AlH3I* + Cu* ⟶ AlH2I* + CuH* on the mixed Al-Cu termination of the θ phase of CuAl2, (101) face / rev-vdW-DF2 / aluminum-hydrogen distance in the activated complex (bond being broken) 3.26 Å / H-Cu separation at the saddle point for the nascent bond 2.10 Å / imaginary frequency of the transition state (magnitude, rigid slab) 320 1/cm / net Bader charge of the adsorbate at the transition state -1.52 e / zero-point vibrational energy correction to the forward reaction barrier -0.07 eV